DFT results

amorphous SiO2 with 4.1 OH per nm², RuO4 adsorbed on a full inhibitor layer of (dimethylamino)dimethyl(octyl)silane (bound by SiMe2(nOct)(NMe2) + H* → SiC10H23* + C2H7N; 2.8 per nm²), 1.45 nm² cell, gas at 10 Pa by transition-state theory on HSE06-D3(BJ)//r²SCAN+rVV10 (remark: not checked against measurements; one patch of a glass that a learned potential made; the slab has a lower form; with estimated vibrations) → log10 of the equilibrium fractional coverage by the intact molecule, ignoring reactions (250 °C) -6.2
bare Cu(110), reaction MoCl5 → MoCl4* + Cl* at a full inhibitor layer of aniline (bound by aniline → C6H6N* + ½ H2; 3.7 per nm²), less one molecule per cell,, 1.08 nm² cell, gas at 10 Pa by transition-state theory on optB88-vdW//r²SCAN+rVV10 (remark: not checked against measurements; other bonds change too; the inhibitors move aside, over an unknown barrier; with estimated vibrations) → Arrhenius activation energy of the reaction from the adsorbed state (400 °C) 0.36 eV, log10 of the rate constant of the reaction from the adsorbed state in s⁻¹ (400 °C) 10.5, log10 of the reverse rate constant in s⁻¹ (400 °C) 11.5, log10 of the forward rate per site in s⁻¹, ignoring the reverse reaction (400 °C) 4.1
clean W(110), reaction [C4H9S]* + AlEt3 → Et* + [C4H9S]AlEt2 (AlEt3 = triethylaluminium) at a full inhibitor layer of butanethiol (bound by BuSH → C4H9S* + ½ H2; 6.1 per nm²), less one molecule per cell,, 1.48 nm² cell, gas at 10 Pa by transition-state theory on rev-vdW-DF2//r²SCAN+rVV10 (remark: not checked against measurements; from a constrained structure, not a true saddle; its electronic state is in doubt; the reference layer relaxed to a lower form; the separated products may be too high; with estimated vibrations) → log10 of the net rate per site in s⁻¹, ignoring competing reactions (150 °C) -14.4, log10 of the net rate per site in s⁻¹, ignoring competing reactions (250 °C) -11.3, log10 of the net rate per site in s⁻¹, ignoring competing reactions (350 °C) -9.9
a-HfO2 with a surface OH coverage of 6.7 per nm², reaction O-[C3H9Si]* + InCp → O-In* + [C3H9Si]C5H5 (InCp = (cyclopentadienyl)indium) at a full inhibitor layer of (dimethylamino)trimethylsilane (bound by SiMe3(NMe2) + H* → SiC3H9* + C2H7N; 2.5 per nm²), less one molecule per cell,, 1.19 nm² cell by r²SCAN+rVV10 (remark: one patch of a glass that a learned potential made) → Bader charge of the reacting O atom at the transition state -1.40 e, Bader charge of the reacting Si atom at the transition state 2.92 e, Bader charge of the reacting In atom at the transition state 0.76 e, Bader charge of the reacting C atom at the transition state -0.48 e
clean TiN(100) surface, tricarbonyl(trimethylenemethane)ruthenium adsorbed on a full inhibitor layer of p-toluidine (bound by toluidine → C7H8N* + ½ H2; 5.6 per nm²), less one molecule per cell,, 1.78 nm² cell, gas at 10 Pa by transition-state theory on r²SCAN+rVV10 (remark: not checked against measurements; its electronic state is in doubt; with estimated vibrations) → log10 of the equilibrium fractional coverage by the intact molecule, ignoring reactions (250 °C) -9.7
bare Ru(0001), reaction [C6H15O3Si]* + HfCp2Me2 → Me* + [C6H15O3Si]Hf(C5H5)2Me* (HfCp2Me2 = bis(cyclopentadienyl)dimethylhafnium) at a full inhibitor layer of trimethoxy(propyl)silane (bound by Si(nPr)(OMe)3 → SiC6H15O3* + ½ H2; 1.9 per nm²), less one molecule per cell,, 1.57 nm² cell, gas at 10 Pa by transition-state theory on rev-vdW-DF2//r²SCAN+rVV10 (remark: not checked against measurements; from a constrained structure, not a true saddle; with estimated vibrations) → log10 of the rate constant of the reaction from the adsorbed state in s⁻¹ (250 °C) -2.9